GGA-PBEsol predicts that Fe2Pd (space group I4/mmm) (on the lattice of Fe2Ni) (remark: doubtful) has a magnetic moment of 0.13 Bohr magnetons per atom.

BLYP predicts that TaTiN2 (space group P-6m2) has a magnetic moment of 0.00 Bohr magnetons per atom.

vdW-DF-cx predicts that CdCoF4 (space group Cmmm) has a magnetic moment of 0.50 Bohr magnetons per atom.

r²SCAN gives Cu1 F8 Na4 Pd1 (space group P-1) (biaxial ε∥ = -0.8%, (100) plane) a magnetic moment of 0.07 Bohr magnetons per atom.

AM05 gives Cu1 Mg1 O3 (space group R-3) a magnetic moment of 0.20 Bohr magnetons per atom.

optB88-vdW predicts that Ca2Cr2O5 (space group Pbam) (remark: not the ground state) has a magnetic moment of 0.67 Bohr magnetons per atom.

rSCAN gives Al1 As1 Cr2 (space group P2₁) ((100) plane strained biaxially by +3%, remaining dimensions unchanged) a magnetic moment of 0.97 Bohr magnetons per atom.

HSE predicts that Bi2 Co1 Ir1 O6 (space group P4mm) has a magnetic moment of 0.07 Bohr magnetons per atom.

GGA-PBEsol gives Bi1 O6 Ru2 Ti1 (space group R3) a magnetic moment of 0.10 Bohr magnetons per atom.

revTPSS predicts that PdNi (space group R-3m) has a magnetic moment of 0.51 Bohr magnetons per atom.

As measured, CrO2 (P42/mnm) has a saturation moment per atom of 0.677 μB. GGA-PBEsol gives CrO2 (space group P42nm) (remark: not the ground state) a magnetic moment of 0.00 Bohr magnetons per atom.

PBE+U predicts that Ca2 Co3 Li1 O6 (space group Fmmm) has a magnetic moment of 0.00 Bohr magnetons per atom.

AM05 predicts that Co4Ni3Cu (space group Pmmm) has a magnetic moment of 1.04 Bohr magnetons per atom.

GGA-PBEsol predicts that Ba2 Fe1 Nb1 O6 (space group P4/mmm) (remark: not the ground state) has a magnetic moment of 0.42 Bohr magnetons per atom.

GGA-PBE predicts that Co2 Ir1 (space group P3m1) (biaxial ε∥ = -1%, (0001) plane) has a magnetic moment of 0.00 Bohr magnetons per atom.

PW91 predicts that Bi1 Fe1 Pb1 Sr1 (space group I4/mmm) (remark: not the ground state) has a magnetic moment of 0.63 Bohr magnetons per atom.